DFT results

polar orthorhombic (Pca21) HfO2 with Lu on 12.5% of the cation sites and Ta on 12.5% of the cation sites (stress-free, one quasi-random Hf24Lu4Ta4O64 cell) was studied in DFT-PBEsol, where its orientationally averaged static dielectric constant, clamped cell equals 23.3, its clamped static relative permittivity along a (long axis) equals 20.9, its κ along b (static, fixed strain) equals 25.9 and its clamped static relative permittivity along the polar axis c equals 22.9.
Within DFT (LDA), perovskite SrTiO3 with 3 Ca for Sr in 8 formula units (one quasi-random cell, stress-free, space group Pm, pseudocubic axes a ≤ b ≤ c, single domain at 0 K and fixed strain) (remark: the same calculation in r2SCAN+rVV10 missed its lab check; the perovskite cell's tilts and polarity may come from its cation order; the cell is polar, so this may be a frozen ferroelectric's response; omits the quantum motion that keeps real SrTiO3 non-polar) is found to have an average static dielectric constant of 194, a static relative permittivity along the a axis of 273, a static permittivity ε_b of 131 and a c-axis static κ of 179.